Hf<sub>2</sub>Se<sub>3</sub>Te in P2/m, Te<sub>Se</sub><sup>0</sup> (site 3 of 3), 24-atom cell
functional: B3LYP
calculated widest gap near the Fermi level: 0.485 eV
calculated gap between filled and empty levels: 0.485 eV

Mo<sub>5</sub>WTa<sub>4</sub> in P4/mmm, (110) surface, 9.0 Å film
functional: HSE
remark: doubtful: it includes the strain energy of another functional's geometry
surface energy: 3.1 J/m²

CeCs<sub>2</sub>Cl<sub>6</sub> in P-3m1, (0001) surface, 18.0 Å film
functional: GGA-PBEsol
ionization energy: 6.9 eV

Zn<sub>2</sub>IrMg in I-4m2
functional: r²SCAN
lattice constant a: 3.768 Å
lattice constant c: 8.133 Å

B<sub>5</sub>PAs<sub>2</sub>Sb<sub>2</sub> in Imm2
functional: r²SCAN
lattice constant a: 3.474 Å
lattice constant b: 3.476 Å
lattice constant c: 24.73 Å
density: 5.321 g/cm³
mean distance to the nearest neighbour: 2.102 Å
shortest distance between two atoms: 2.038 Å

CdSn<sub>3</sub>Te<sub>4</sub> in Cmmm
functional: GGA-PBEsol
formation energy: -0.3 eV per atom

Ti<sub>6</sub>BSb<sub>2</sub> in P-62m, Mo<sub>Ti</sub> (14-fold site), 1 in 18
functional: DFT-LDA
density of states within about 0.4 eV of the Fermi level: 0.822 states/eV per atom

ScBi2SbSe6, sheet
functional: r²SCAN
remark: doubtful
ionization energy: 5.9 eV